DFT results

Task: estimate the r2SCAN+D3(BJ) result for trigonal Ge₄Ga₄Bi₄Se₃S in P3m1.
Answer: energy of mixing from GeGaBiSe and GeGaBiS in the P3m1 structure -0.684 meV/atom